At the DFT-r2SCAN level, UPd2Al3 (space group P6/mmm) shows an interband part of Im ε(ω) at a photon energy of 3 eV of 12 and an interband part of Im ε(ω) at a photon energy of 5 eV of 10.

At the DFT-r2SCAN level, YIrO4 (space group P21/c) shows a magnitude of the Ir spin magnetic moment with spin-orbit coupling of 0.57 μB.

At the r2SCAN shifted to the HSE06 gap level, CaB8O11(OH)4 (space group P21) shows a direct-transition absorption onset at α = 1 × 10⁴ cm⁻¹ of 8.31 eV, a theoretical excess of the optical onset over the energy gap of 1.05 eV, a direct-transition absorption onset at α = 10 × 10⁴ cm⁻¹ of 9.07 eV, an optical absorption coefficient for vertical transitions at a wavelength of 589 nm of 0.00 per μm and a theoretical maximum power conversion efficiency of a 0.5 μm thick solar cell from direct absorption of 0.0 %.

At the r2SCAN+rVV10 level, Zn2IrBr8 (space group C2/m) shows an atomic volume of 26.4 Å³/atom.

At the DFT-r2SCAN level, DyIr3B2 (space group P6/mmm) shows an interband part of Im ε(ω) at a photon energy of 3 eV of 19 and an interband part of Im ε(ω) at a photon energy of 5 eV of 10.

At the DFT-r2SCAN level, Ba2ScNbS6 (space group R-3m) shows a formation energy per atom of -1.92 eV per atom.

At the DFT-r2SCAN level, HfZrTiNi2Pd2As4 (space group Pm) shows an average atomic basin volume of hafnium from Bader analysis of 13.8 Å3, an average atomic basin volume of zirconium from Bader analysis of 13.5 Å3, an average atomic basin volume of titanium from Bader analysis of 10.6 Å3, an average atomic basin volume of nickel from Bader analysis of 12.7 Å3, an average atomic basin volume of palladium from Bader analysis of 18.2 Å3 and an average atomic basin volume of arsenic from Bader analysis of 20.8 Å3.

According to DFT-r2SCAN, VPt2Ag (space group P4/mmm) has an interband part of Im ε(ω) at a photon energy of 3 eV of 16 and an interband part of Im ε(ω) at a photon energy of 5 eV of 6.4.